DFT results

At the r²SCAN level, Co$_{2}$Ni$_{2}$Si$_{8}$H (P4mm) (spin polarization neglected) shows a volume of 11.9 Å³/atom.